crystal	case	method	remark	initial-state chemical shift of the Ga 1s binding energy from its mean in the defect-free film [eV]	initial-state gallium 1s core-electron binding energy minus that of the same atom without the defect [eV]
amorphous InGaZnO₄ quenched at 3 K/ps	Ga atom (bonded to 4 O; 3.60 Å from the defect) at interstitial H (charge -1; as a hydroxyl; nearest metals Ga at 2.3 Å, Zn at 2.5 Å, Zn at 2.6 Å, In at 3.0 Å and Zn at 3.1 Å)	r2SCAN meta-GGA	not checked against measurements; a learned potential made the glass; it may ionize in a larger cell; metals trap two of the electrons, and in HSE06 such forms are almost never as stable as charge +1; without the cell's charged background, about 0.2 eV higher per unit of positive charge; with the core hole its sign may differ	-0.17	-0.05